## a-InGaO (In:Ga = 1:5), O atom (bonded to 2 Ga; to 3 Ga without the defect; 2.50 Å from the defect) at an O vacancy (charge +2; the missing O was bonded to 2 In and 2 Ga; nearest metals Ga at 2.0 Å, In at 2.4 Å, In at 3.0 Å, Ga at 3.1 Å and In at 3.3 Å)
LAK on r²SCAN geometries results
remark: such values missed their lab check; a learned potential made the glass; includes a lasting rearrangement of the glass; the sign means little, as η is near 1
¹⁷O quadrupolar coupling constant C_Q: 5.33 MHz